crystal & symmetry & method & strongest infrared line [cm-1] & strongest infrared line's intensity [km/mol] & total infrared intensity [km/mol] & highest polar longitudinal frequency [cm-1] \\
\hline
anti-Ruddlesden-Popper Ca₄Sb₂O & - & r2SCAN+rVV10 and r2SCAN & 353 & 1583 & 3832 & 399 \\
orthorhombic Ba1 P1 Rb1 S4 & Pnma & r2SCAN+rVV10 and r2SCAN & 555 & 486 & 1743 & 589 \\
rhombohedral Bi2 Se6 Sr3 & R3̄m & r2SCAN+rVV10 and r2SCAN & 114 & 951 & 3247 & 214 \\
rhombohedral Ag1 Bi2 O6 V1 & R3 & r2SCAN & 618 & 4466 & 12623 & 740 \\
monoclinic Bi2 O10 Te2 W1 & C2/c & r2SCAN+rVV10 and r2SCAN & 547 & 4192 & 17096 & 899 \\
monoclinic Ba1 Mg1 S4 Si1 & P2₁/m & r2SCAN & 575 & 671 & 2986 & 614 \\
CsHSeO4 & P21/c & r2SCAN & 2806 & 2329 & 5464 & 2923 \\
triclinic molybdenum trioxide & P1̄ & r2SCAN & 583 & 2161 & 8271 & 1012 \\
BaSrMgAsP & Cmc21 & r2SCAN+rVV10 and r2SCAN & 305 & 433 & 2004 & 342 \\
triclinic Cr3 O24 P6 W1 & P1 & r2SCAN+U and HSE06 & 863 & 7282 & 64265 & 1251 \\
Ge2TeSe & Pmc21 & r2SCAN+rVV10 and r2SCAN & 94 & 984 & 3583 & 205 \\
orthorhombic Mo1 Te4 W1 & Cmm2 & r2SCAN+rVV10 and r2SCAN & 239 & 136 & 421 & 285 \\